Simulation summary

## YbPt2Si2 [I4/mmm]
PBEsol results
lowest optical phonon frequency at Γ (imaginary shown as negative): 77.92 cm^-1

## Al<sub>4</sub>AsIn<sub>2</sub>P<sub>5</sub> [P3m1], same cell size and shape as Ga<sub>2</sub>Al<sub>4</sub>P<sub>5</sub>As
r²SCAN results
lowest optical phonon frequency at Γ (imaginary shown as negative): 38.95 cm^-1
⟨ε<sub>∞</sub>⟩: 7.952
long-wavelength refractive index n<sub>∞</sub> averaged over polarisation directions: 2.820
Δn (n<sub>e</sub> − n<sub>o</sub>): 0.034

## Al<sub>6</sub>As<sub>2</sub>PSb<sub>3</sub> [P3m1]
r²SCAN results
lowest optical phonon frequency at Γ (imaginary shown as negative): 37.54 cm^-1
average κ<sub>L</sub> at 300 K: 28.07 W/m-K
lattice contribution to the thermal conductivity normal to the c axis at 300 K: 34.02 W/m-K
isotropic average of the lattice thermal conductivity tensor at 300 K in the absence of isotopic disorder: 28.48 W/m-K

## MoFe5 [C2/m], on the lattice of MoCr5
PET-OMat-S (machine-learned potential) results
lowest optical phonon frequency at Γ (imaginary shown as negative): 154.9 cm^-1

## Co<sub>4</sub>Mn<sub>3</sub>Pb [I4/mmm]
PET-OMat-S (machine-learned potential) results
lowest optical phonon frequency at Γ (imaginary shown as negative): 119.6 cm^-1

## rocksalt InN, under uniaxial strain of +3% in the [110] direction, other dimensions fixed
r²SCAN results
lowest optical phonon frequency at Γ (imaginary shown as negative): 227.2 cm^-1

## LuPb [Cmcm]
r²SCAN results
lowest optical phonon frequency at Γ (imaginary shown as negative): 30.85 cm^-1

## Ba<sub>3</sub>HfO<sub>9</sub>TiZr [P3m1], biaxially strained by +2% in the (0001) plane, cell otherwise fixed
PBEsol results
lowest optical phonon frequency at Γ (imaginary shown as negative): 54.82 cm^-1

## Cs<sub>2</sub>Li<sub>2</sub>SeTe [P4mm]
SevenNet-0 (machine-learned potential) results
lowest optical phonon frequency at Γ (imaginary shown as negative): 46.35 cm^-1

## Al<sub>4</sub>As<sub>3</sub>B<sub>2</sub>N<sub>3</sub> [P3m1]
r²SCAN results
lowest optical phonon frequency at Γ (imaginary shown as negative): -28.21 cm^-1

## S<sub>2</sub>Se<sub>2</sub>SnTa [P3m1]
HSE06+D3(BJ) results
lowest optical phonon frequency at Γ (imaginary shown as negative): -60.20 cm^-1

## Ba3SrTa2O9 [P-3m1], -1% biaxial strain in the (0001) plane
PBEsol results
lowest optical phonon frequency at Γ (imaginary shown as negative): -106.5 cm^-1
⟨ε<sub>∞</sub>⟩: 4.427
long-wavelength refractive index n<sub>∞</sub> averaged over polarisation directions: 2.104
Δn (n<sub>e</sub> − n<sub>o</sub>): -0.079

## AlGa<sub>2</sub>In<sub>2</sub>P<sub>5</sub> [I-4m2]
r²SCAN results
lowest optical phonon frequency at Γ (imaginary shown as negative): 61.12 cm^-1

## Co<sub>2</sub>HfSi<sub>2</sub> [I4/mmm], shear strain of +2.4% between the [100] and [001] directions
r²SCAN results
lowest optical phonon frequency at Γ (imaginary shown as negative): 135.5 cm^-1

## Al<sub>4</sub>C<sub>4</sub>Si [P6<sub>3</sub>mc], +2.25% uniaxial deformation along [11-20]
PBEsol results
lowest optical phonon frequency at Γ (imaginary shown as negative): 80.32 cm^-1
⟨ε<sub>∞</sub>⟩: 8.010
long-wavelength refractive index n<sub>∞</sub> averaged over polarisation directions: 2.830

## Al<sub>2</sub>BiSbTe<sub>4</sub> [P2/m], pressurized to 3 GPa
HSEsol results
lowest optical phonon frequency at Γ (imaginary shown as negative): -40.17 cm^-1

## InTi<sub>3</sub>Zn<sub>2</sub> [P4/mmm]
MACE-MPA-0 (machine-learned potential) results
lowest optical phonon frequency at Γ (imaginary shown as negative): 83.33 cm^-1

## Cu<sub>3</sub>Mo<sub>2</sub>Ni [P-6m2], same cell size and shape as Mo<sub>2</sub>Ru<sub>3</sub>Ni
PET-OMat-S (machine-learned potential) results
lowest optical phonon frequency at Γ (imaginary shown as negative): 60.64 cm^-1

## NaAgLiSb [P63mc], +1% biaxial strain in the (0001) plane
WC results
lowest optical phonon frequency at Γ (imaginary shown as negative): 46.34 cm^-1

## B<sub>3</sub>InSb<sub>4</sub> [R3m], pressurized to 10 GPa
r²SCAN results
lowest optical phonon frequency at Γ (imaginary shown as negative): 11.22 cm^-1

## As<sub>5</sub>In<sub>8</sub>PSb<sub>2</sub> [R3m]
PBEsol results
remark: metallic, and in good metals electrons carry most of the heat; the lattice part leaves out scattering by electrons, so may be too high
lowest optical phonon frequency at Γ (imaginary shown as negative): 20.35 cm^-1
average κ<sub>L</sub> at 300 K: 8.054 W/m-K
lattice contribution to the thermal conductivity normal to the c axis at 300 K: 8.674 W/m-K
phonon thermal conductivity along the c-axis at 300 K: 6.813 W/m-K
isotropic average of the lattice thermal conductivity tensor at 300 K in the absence of isotopic disorder: 8.073 W/m-K

## AsRhSe [P2<sub>1</sub>3]
r²SCAN+D3(BJ)-ATM results
lowest optical phonon frequency at Γ (imaginary shown as negative): 129.5 cm^-1
⟨ε<sub>∞</sub>⟩: 18.54
long-wavelength refractive index n<sub>∞</sub> averaged over polarisation directions: 4.306
Δn (n<sub>e</sub> − n<sub>o</sub>): 0.000

## As<sub>2</sub>Cd [I4<sub>1</sub>22]
PET-OMAD-S (machine-learned potential) results
lowest optical phonon frequency at Γ (imaginary shown as negative): 45.61 cm^-1

## SSn<sub>4</sub>Te<sub>3</sub> [R-3m]
LDA results
lowest optical phonon frequency at Γ (imaginary shown as negative): -45.85 cm^-1